Simulation summary

YZrCu2Ga2 (P-6m2); HSE06; lowest optical phonon frequency at Γ (imaginary shown as negative): 83.40 cm^-1
MgSn4Se5 (R-3m), +1% biaxial strain in the (0001) plane; PET-OMat-S (machine-learned potential); lowest optical phonon frequency at Γ (imaginary shown as negative): 11.44 cm^-1
hcp vanadium metal; PBEsol; lowest optical phonon frequency at Γ (imaginary shown as negative): -130.4 cm^-1
ordered CdS0.6Se0.4 (I-4m2), ε = +2% along [001], all other strain components zero; Stillinger-Weber (force field); lowest optical phonon frequency at Γ (imaginary shown as negative): 61.10 cm^-1